With rev-vdW-DF2, we obtain for bond cleavage in Al(CH3)2Cl* yielding Al(CH3)2* and Cl* on the Al/Co-terminated (110) facet of CoAl decorated with Co adatoms at 17.6 nm⁻² (slab cell with a surface area of 0.91 nm²) (remark: this method missed its lab check on clean surfaces' barriers; no saddle, as the path falls straight to the products; a reactant or product has no intact minimum; further bonds break past the saddle) a barrier along the proposed path, relative to the gas-phase reactant of -1.91 eV.